Computed values

Compound & Space group & Case & Method & Remark & Result & measured \\
\hline
(100)-oriented MoTiSi2 surface & P2_1/m, #11 & 9.7 Å thin film & vdW-DF-cx & doubtful: it includes the strain energy of another functional's geometry & surface energy 2.0 J/m² & - \\
In2TlNaC2 & P-6m2, #187 & Zn_Tl defect, 1/4 substitution & r²SCAN & - & substitution energy 1.0 eV & - \\
Pd3NaO4 & Pm-3n, #223 & Pb_Na defect, 1/4 substitution & RPBE & doubtful: it includes the strain energy of another functional's geometry & substitution energy 0.9 eV & - \\
Ca2OsH6 & Fm-3m & (111) surface, 4.1 Å film & PBE0@PBE & - & computed smallest direct gap 4.440 eV & - \\
(111)-oriented SnCs2I6 surface & Fm-3m, #225 & 13.9 Å thin film & GGA-PBE & - & mean distance to the nearest neighbour 3.177 Å; distance between the film's outermost nuclei 10.31 Å; shortest distance between two atoms 2.899 Å & - \\
rock-salt CaSe & Fm-3m & (001) surface, 14.9 Å film & HSE06@PBE & - & computed band gap 3.3 eV & bulk CaSe (NaCl structure, Fm-3m): band gap = 3.85 eV (2 K, indirect, X-Gamma) \\
K3NaAg8S6 & Cm & - & GGA-PBEsol & - & energy of formation -0.5 eV per atom & - \\
B2NP & R3m, #160 & - & HSE06@PBE & - & computed smallest direct gap 2.305 eV & - \\
ZnGeO3 ilmenite & - & Zn_Ge (q = 0) defect, calculated in a cell of 40 atoms & PBE+U & - & net spin moment of the cell 2 μB; largest spin moment on one atom 0.185 μB & - \\
GaAl2As2P & P3m1 & (11-20) surface, 7.9 Å film & r²SCAN & - & surface energy 0.8 J/m² & - \\
BiSeCl & Pnma, #62 & V_Se (q = 0) defect, 24-atom host supercell, chemical potentials taken from the elemental phases & GGA-PBEsol & - & defect formation energy 1.4 eV & - \\
RuTiSr2O6 & I4/m, #87 & - & GGA-PBE & - & energy of formation -2.5 eV per atom & - \\